{"formula": "Heusler Ni2MnAl", "xc": "r2SCAN", "magnetic moment [μB/atom]": 1.20}
{"formula": "intermetallic HfCrRh14", "sg": "No. 123", "xc": "r2SCAN", "magnetic moment [μB/atom]": 0.00}
{"formula": "MnSc3S6 (manganese scandium sulfide)", "sg": "No. 146", "xc": "r2SCAN", "magnetic moment [μB/atom]": 0.40}
{"formula": "Ba2InPuO6 (barium indium plutonium oxide)", "sg": "No. 2", "xc": "r2SCAN", "magnetic moment [μB/atom]": 0.30}
{"formula": "CsAmPS4", "sg": "No. 11", "xc": "r²SCAN+rVV10", "magnetic moment [μB/atom]": 1.00}
{"formula": "Fe3Sb2O4Br4", "sg": "Cmce", "xc": "r²SCAN+U+rVV10", "magnetic moment [μB/atom]": 0.00}
{"formula": "intermetallic Mg3CoRh2Sn3", "sg": "No. 189", "xc": "r2SCAN", "magnetic moment [μB/atom]": 0.08}
{"formula": "Cs2NbCl6 (cesium niobium chloride)", "sg": "No. 139", "xc": "r²SCAN+rVV10", "magnetic moment [μB/atom]": 0.00}
{"formula": "Sr2FeRuO6 (strontium iron ruthenium oxide)", "sg": "No. 12", "xc": "r²SCAN+U", "magnetic moment [μB/atom]": 0.00}
{"formula": "KAmHP3O10", "sg": "No. 2", "xc": "r2SCAN", "magnetic moment [μB/atom]": 0.38}
{"formula": "intermetallic CrFe6Al3", "sg": "No. 11", "xc": "r2SCAN", "magnetic moment [μB/atom]": 0.00}
{"formula": "intermetallic ZrFePd6", "sg": "No. 123", "xc": "r2SCAN", "magnetic moment [μB/atom]": 0.56}
{"formula": "Mn(PO4)(OH)", "sg": "P-1", "xc": "r²SCAN+U", "magnetic moment [μB/atom]": 0.38}
{"formula": "PuFeH5", "sg": "Immm", "xc": "r2SCAN", "magnetic moment [μB/atom]": 0.63}
{"formula": "Y2MnInC (yttrium manganese indium carbide)", "sg": "No. 123", "xc": "r2SCAN", "magnetic moment [μB/atom]": 0.00}
{"formula": "Ni2CrSe4 (nickel chromium selenide)", "sg": "No. 2", "xc": "r2SCAN", "magnetic moment [μB/atom]": 0.00}
{"formula": "Y2AgGe (yttrium silver germanide)", "sg": "No. 11", "xc": "r2SCAN", "magnetic moment [μB/atom]": 0.20}
{"formula": "Li4Sn3V5O16 (lithium tin vanadium oxide)", "sg": "No. 1", "xc": "r²SCAN+U", "magnetic moment [μB/atom]": 0.32}
{"formula": "Ti2FeRh5B2", "sg": "P4/mbm", "xc": "r2SCAN", "magnetic moment [μB/atom]": 0.37, "experiment": "saturation moment per atom 0.23 μB (5 K, at 7 T)"}
{"formula": "Li2AgTcCl8 (lithium silver technetium chloride)", "sg": "No. 12", "xc": "r2SCAN", "magnetic moment [μB/atom]": 0.00}
{"formula": "Bi6AsO12", "sg": "No. 148", "xc": "r2SCAN", "magnetic moment [μB/atom]": 0.00}
{"formula": "NiNb2O6", "sg": "P1", "xc": "r²SCAN+U", "magnetic moment [μB/atom]": 0.00}
{"formula": "Cd3NpO6 (cadmium neptunium oxide)", "sg": "No. 148", "xc": "r2SCAN", "magnetic moment [μB/atom]": 0.00}
{"formula": "Pu2MnH6", "sg": "Fm-3m", "xc": "r2SCAN", "magnetic moment [μB/atom]": 1.22}